Computed values

crystal & space group & case & functional & volume per atom [A^3/atom] \\
\hline
Nb4GaC3 & P6_3/mmc & biaxial ε∥ = +1.6%, (0001) plane & GGA-PBEsol & 12.8 \\